Ca₂MnN₃ (calcium manganese nitride) [P1̄] was studied in r²SCAN, where its B/G equals 1.96, its longitudinal sound velocity equals 6.99 km/s, its transverse speed of sound equals 3.85 km/s, its average sound velocity equals 4.29 km/s, its Debye temperature equals 538 K and its amorphous limit of the lattice thermal conductivity equals 1.4 W m⁻¹ K⁻¹.

Within r²SCAN, the V-Ni-Zn compound VNi₅Zn₄ [P4/mmm] (remark: metallic, and in good metals electrons carry most of the heat) is found to have a B/G of 2.40, a longitudinal sound velocity of 5.67 km/s, a transverse speed of sound of 2.93 km/s, an average sound velocity of 3.29 km/s, a Debye temperature of 432 K and an amorphous limit of the lattice thermal conductivity of 1.3 W m⁻¹ K⁻¹.

Experimentally, FeO (Fm-3m) has a Debye temperature of 493 K (298 K, from elastic constants). Experimentally, FeO (rock salt, Fm-3m) has a longitudinal speed of sound of 6.35 km/s (polycrystal) and a transverse speed of sound of 3.06 km/s (polycrystal). Within r2SCAN+U, FeO [C2/m] is found to have a B/G of 2.84, a longitudinal sound velocity of 6.39 km/s, a transverse speed of sound of 3.13 km/s, an average sound velocity of 3.51 km/s, a Debye temperature of 479 K and an amorphous limit of the lattice thermal conductivity of 1.5 W m⁻¹ K⁻¹.

CoNiGa2 [P4/mmm] was studied in r²SCAN (remark: metallic, and in good metals electrons carry most of the heat), where its B/G equals 2.28, its longitudinal sound velocity equals 5.56 km/s, its transverse speed of sound equals 2.92 km/s, its average sound velocity equals 3.27 km/s, its Debye temperature equals 427 K and its amorphous limit of the lattice thermal conductivity equals 1.2 W m⁻¹ K⁻¹.

Ca₂YRuO₆ (calcium yttrium ruthenium oxide) [Pc] was studied in r²SCAN, where its B/G equals 2.19, its longitudinal sound velocity equals 6.94 km/s, its transverse speed of sound equals 3.70 km/s, its average sound velocity equals 4.13 km/s, its Debye temperature equals 529 K and its amorphous limit of the lattice thermal conductivity equals 1.5 W m⁻¹ K⁻¹.

C₂H₁₀Ga₂Ge₄N₂O₁₂ [P1̄] was studied in r2SCAN+rVV10, where its B/G equals 1.91, its longitudinal sound velocity equals 4.69 km/s, its transverse speed of sound equals 2.61 km/s, its average sound velocity equals 2.90 km/s, its Debye temperature equals 399 K and its amorphous limit of the lattice thermal conductivity equals 1.2 W m⁻¹ K⁻¹.

Within r²SCAN, Ti₁₂SnSb₃ (titanium tin antimonide) [Pmmm] (remark: metallic, and in good metals electrons carry most of the heat) is found to have a B/G of 1.91, a longitudinal sound velocity of 5.75 km/s, a transverse speed of sound of 3.19 km/s, an average sound velocity of 3.55 km/s, a Debye temperature of 404 K and an amorphous limit of the lattice thermal conductivity of 0.98 W m⁻¹ K⁻¹.

Within r²SCAN, Ca3Fe3N5 [P-1] is found to have a B/G of 2.16, a longitudinal sound velocity of 6.61 km/s, a transverse speed of sound of 3.54 km/s, an average sound velocity of 3.95 km/s, a Debye temperature of 497 K and an amorphous limit of the lattice thermal conductivity of 1.4 W m⁻¹ K⁻¹.

Zn2GaTaN4 [Pmn21] was studied in r²SCAN, where its B/G equals 2.38, its longitudinal sound velocity equals 6.02 km/s, its transverse speed of sound equals 3.12 km/s, its average sound velocity equals 3.49 km/s, its Debye temperature equals 452 K and its amorphous limit of the lattice thermal conductivity equals 1.3 W m⁻¹ K⁻¹.

TlH₂PO₄ [P2₁/c] was studied in r²SCAN, where its B/G equals 2.42, its longitudinal sound velocity equals 2.98 km/s, its transverse speed of sound equals 1.54 km/s, its average sound velocity equals 1.72 km/s, its Debye temperature equals 219 K and its amorphous limit of the lattice thermal conductivity equals 0.61 W m⁻¹ K⁻¹.

Within r²SCAN, Zr8Pd3In [P4/mmm] (remark: metallic, and in good metals electrons carry most of the heat) is found to have a B/G of 2.79, a longitudinal sound velocity of 4.78 km/s, a transverse speed of sound of 2.35 km/s, an average sound velocity of 2.64 km/s, a Debye temperature of 286 K and an amorphous limit of the lattice thermal conductivity of 0.70 W m⁻¹ K⁻¹.

Within r²SCAN, ErAgSn [P63mc] (remark: metallic, and in good metals electrons carry most of the heat) is found to have a B/G of 1.76, a longitudinal sound velocity of 3.88 km/s, a transverse speed of sound of 2.21 km/s, an average sound velocity of 2.46 km/s, a Debye temperature of 256 K and an amorphous limit of the lattice thermal conductivity of 0.57 W m⁻¹ K⁻¹.